DFT results

With r²SCAN, we obtain for the (0001) surface of Sc3Hf2B4N3 (space group P63/mmc) a surface energy per unit area of 3.14 J m-2.

Calculations on the ScMg2BTe (001) surface (space group P4/mmm) with r2SCAN+rVV10 yield a surface energy per unit area of 0.81 J m-2.